First-principles data

gaseous BCl2(acac) (name: (acetylacetonato)dichloroborane) was studied in G0W0@ωB97X-D3(BJ)//ωB97X-D3(BJ) (remark: not checked against measurements), where its binding energy of the occupied level numbered 22 from the HOMO, degenerate sets counted once equals 26.3 eV, its binding energy of the occupied level numbered 23 from the HOMO, degenerate sets counted once equals 33.0 eV and its binding energy of the occupied level numbered 24 from the HOMO, degenerate sets counted once equals 34.0 eV.